Simulation summary

With MACE-MPA-0 (machine-learned potential), we obtain for Al2Ga2NSb3 (Pm) an energy of formation of -0.09 eV per atom.
Calculations on HfZrTiO6 (P3m1) with SCAN (remark: doubtful: it includes the strain energy of another functional's geometry) yield an energy of formation of -3.58 eV per atom.
Calculations on Li7NaO4 (Cm) with SevenNet-l3i5+D3(BJ) (machine-learned potential) yield an energy of formation of -1.84 eV per atom.
Calculations on PbMn6Ge (P-6m2) with optB86b-vdW (remark: doubtful: it includes the strain energy of another functional's geometry) yield an energy of formation of 0.24 eV per atom.
Calculations on Ba2TiNbO6 (P4/mmm) with revTPSS (remark: doubtful: it includes the strain energy of another functional's geometry) yield an energy of formation of -2.95 eV per atom.
Calculations on Ti2SnPb3O9 (Pmm2) with revTPSS (remark: doubtful: it includes the strain energy of another functional's geometry) yield an energy of formation of -2.03 eV per atom.
Calculations on Sn2CGe (R3m) with GGA-PBE yield an energy of formation of 0.69 eV per atom.
With SCAN, we obtain for Cd2SeTe (Pmc21) (remark: doubtful: it includes the strain energy of another functional's geometry) an energy of formation of -0.58 eV per atom.
With GGA-PBEsol, we obtain for InAlP2 (P3m1) an energy of formation of -0.17 eV per atom.
Calculations on Ni2GeSi (P2_1) with GGA-PBE yield an energy of formation of -0.27 eV per atom.
Calculations on GeSiP2 (R3m) with rev-vdW-DF2 yield an energy of formation of -0.04 eV per atom.
Calculations on Cu3MgO4 (Pm) with GGA-PBE (remark: doubtful: it includes the strain energy of another functional's geometry) yield an energy of formation of -0.85 eV per atom.
Calculations on Pd3Fe2PtO8 (P-1) with PBE+U yield an energy of formation of -1.00 eV per atom.
Calculations on VTa2C3 (Immm) with GGA-PBEsol yield an energy of formation of -0.61 eV per atom.
Calculations on Ca3AsSb (Pm-3m) with vdW-DF-C09 yield an energy of formation of -0.99 eV per atom.
Calculations on BiBaO2I (Cmcm) with GGA-PBEsol yield an energy of formation of -1.95 eV per atom.